Calculated properties

According to DFT (r2SCAN), Mg3Sn [P63/mmc] has a density of 3.59 g/cm³, a cohesive energy of 2.21 eV/atom and a states at Fermi level of 0.449 per eV per atom.
At the r2SCAN+rVV10 level, the niobium telluride Nb2Te5 [No. 12] shows a magnetic moment of 0.00 μB/atom.
According to DFT (r2SCAN), Mg2ScCr3O6(CO3)2 [No. 1] has a calculated band gap of 2.41 eV.
At the DFT (r2SCAN) level, Fe6Ge2B [P-62m] shows a formation energy of -0.10 eV/atom.
According to DFT (r2SCAN), Ni5CuSbSe2 [No. 107] has a density of 8.20 g/cm³, a cohesive energy of 4.05 eV/atom and a states at Fermi level of 0.665 per eV per atom.
According to r2SCAN+rVV10, Sb4As2Te3 [No. 164] has a formation energy of -0.04 eV/atom.
At the r2SCAN+U level, σ-Ni2P2O7 [No. 14] shows a magnetic moment of 0.00 μB/atom.
At the DFT (r2SCAN) level, the strontium calcium silicide SrCa4Si2 [No. 119] shows a volume of 34.5 Å³/atom.
At the PBEsol+DMFT at 600 K with a fixed double counting, paramagnetic level, KMnGa3 [Pm-3m] shows a paramagnet's gap by DMFT of 0.0 eV, a mass enhancement by DMFT of 1.94, an electronic heat capacity coefficient γ by DMFT, per formula unit of 21.8 mJ/(mol K²), an instantaneous local moment by DMFT of 2.09 μB and a lasting local moment by DMFT of 0.81 μB.
According to r2SCAN, by a search for non-collinear orders, Mn3Pt intermetallic [No. 115] has a net moment with spins free to turn of 0.00 μB per formula unit.
According to r2SCAN+U, the copper chromium oxide CuCrO4 [No. 15] has a magnetic moment of 0.00 μB/atom.
At the r2SCAN+rVV10 level, the bismuth gallium selenide Bi3GaSe6 [No. 11] shows a volume of 28.3 Å³/atom.
At the DFT (r2SCAN) level, the strontium lanthanum oxide Sr2LaO3 [No. 62] shows a volume of 20.6 Å³/atom.
At the DFT (r2SCAN) level, LaV2Ag intermetallic [No. 63] shows a largest atomic moment of 1.85 μB, a magnetisation of 0.01 T and a size of the spin polarisation at Fermi level of 1 %.
At the r2SCAN+U level, the lithium tungsten oxide LiWO2 [No. 15] shows a largest atomic moment of 1.29 μB and a magnetisation of 0.00 T.
At the DFT (r2SCAN) level, the cobalt rhodium germanide CoRhGe [No. 62] shows a density of 10.01 g/cm³, an energy above competing phases of 130 meV/atom, a cohesive energy of 4.92 eV/atom and a states at Fermi level of 0.68 per eV per atom.